HSE12s+SOC gives CuPd₄La (space group Cmmm) a N(E) within ~0.2 eV of E_F of 0.185 states/eV per atom. HSE12 predicts that TaNbAu (space group P4/nmm) (on the lattice of TaNbPd) has a N(E) within ~0.2 eV of E_F of 0.477 states/eV per atom. r²SCAN+D3(BJ)-ATM+SOC predicts that CuIrZr (space group Cmcm) (P = 5 GPa) has a N(E) within ~0.2 eV of E_F of 0.533 states/eV per atom. WC predicts that Ir3PtGe4 (space group P4/mmm) has a N(E) within ~0.2 eV of E_F of 0.665 states/eV per atom. HSE06 gives γ′-AlPt₃ (under biaxial strain of -3.6% in the (001) plane, other dimensions fixed) a N(E) within ~0.2 eV of E_F of 0.500 states/eV per atom, an average Fermi velocity of 4.768 10⁵ m/s, a strain energy E_s of 74.12 meV atom⁻¹ and an average in-plane normal stress (+ tensile, − compressive) of -25.20 GPa. GGA-PBEsol gives Rh₂Pd (space group I4/mmm) a N(E) within ~0.2 eV of E_F of 1.732 states/eV per atom, an average Fermi velocity of 3.453 10⁵ m/s, a modulus of rigidity (Hill average) of 119.0 GPa, a VRH-averaged elastic modulus E of 309.5 GPa, a C11 of 427.6 GPa and a C12 of 152.1 GPa. r²SCAN predicts that tungsten oxytribromide (space group C2/m) (+2% [100] uniaxial strain, lateral dimensions fixed) has a N(E) within ~0.2 eV of E_F of 0.893 states/eV per atom. PBEsol+D3(BJ) gives Al₃GaBSb₅ (space group R3m) a N(E) within ~0.2 eV of E_F of 0.033 states/eV per atom. PBEsol+SOC gives PdMoNb (space group P4/nmm) (ε_biax = -2% in the (001) plane) a N(E) within ~0.2 eV of E_F of 0.667 states/eV per atom. GGA-PBEsol gives In4P3As (space group R-3m) a N(E) within ~0.2 eV of E_F of 0.497 states/eV per atom, a modulus of rigidity (Hill average) of 36.07 GPa, a VRH-averaged elastic modulus E of 94.20 GPa, a C11 of 126.6 GPa, a C12 of 53.35 GPa and a C13 of 63.51 GPa. HISS gives MoAl (space group Cmcm) a N(E) within ~0.2 eV of E_F of 0.572 states/eV per atom and an average Fermi velocity of 4.461 10⁵ m/s. SCAN predicts that Zn₂La₂I (space group P6̄m2) has a N(E) within ~0.2 eV of E_F of 0.995 states/eV per atom.